Computed values

Crystal; Symmetry; System; Method; Result
MoSi3C4; Amm2; at 6 GPa; SCAN; density of states within about 0.2 eV of the Fermi level 0.228 states/eV per atom
Pt2Ni2AgRu3; I4mm; on the lattice of Pt2Ni2CuRu3; HISS; density of states within about 0.2 eV of the Fermi level 0.761 states/eV per atom
MgTlO6Br; P312; -; DFT-PBEsol; "density of states within about 0.2 eV of the Fermi level 0.500 states/eV per atom; shear modulus (Hill average) 43.86 GPa; Young's modulus (Hill average) 117.2 GPa; elastic constant C11 216.4 GPa; elastic constant C12 101.2 GPa; elastic constant C13 70.20 GPa"
YMnCoGe2; I-4m2; -; DFT (r2SCAN); "density of states within about 0.2 eV of the Fermi level 0.559 states/eV per atom; spin polarisation near the Fermi level 63.63 %; largest spin moment on one atom 3.115 μB"